Computed values

crystal & system & theory & remark & result \\
\hline
F at the coincidence interface of Ru(0001) with N-terminated TiN(111) & substituting on the most open Ru site, one solute atom per 1.01 nm², matched at 16:13 surface cells, rotated by 13.9°, TiN strained by 0.3% and 0.3% & r²SCAN & not checked against measurements; an idealized interface, with no sites tried inside the TiN & segregation energy relative to a substitutional site in bulk Ru (negative = favorable segregation) -0.63 eV \\
Fe at the coincidence interface of Ru(0001) with β-Si3N4(0001) & substituting for Ru 3.1 Å from the interface plane, one solute atom per 1.58 nm², matched at 25:3 surface cells, rotated by 30°, Si3N4 strained by 2.6% and 2.6% & r²SCAN & not checked against measurements; an idealized interface, with no sites tried inside the Si3N4 & segregation energy relative to a substitutional site in bulk Ru (negative = favorable segregation) -0.14 eV \\
In solute at the Ru(0001)∥bcc-Ta(110) CSL interface & one solute atom per 0.76 nm², with Ta strained 0.2% and -1.8% to fit a 6:5 surface-cell match at 19.5° rotation & RPBE & not checked against measurements; an idealized interface, with no sites tried inside the Ta & energy change on moving the solute from a substitutional site in bulk Ru to the most stable segregation site -0.40 eV \\
Cr-doped (11-24)[1-100] symmetric tilt GB in hcp Ru & solute swapped for a Ru atom 1.2 Å from the plane of the boundary, one per 0.65 nm² of boundary area & r²SCAN & this method missed its lab check & segregation energy relative to a substitutional site in bulk Ru (negative = favorable segregation) -0.32 eV \\
Ga at the coincidence boundary between Ru (0001) and trigonal α-quartz SiO2 (0001) terminated by O & interfacial solute density of one atom per 0.82 nm², 13:4 surface cells in coincidence at 13.9°, SiO2 side strained by -0.9% and -0.9% & RPBE & not checked against measurements; an idealized interface, with no sites tried inside the SiO2 & energy change on moving the solute from a substitutional site in bulk Ru to the most stable segregation site -0.70 eV \\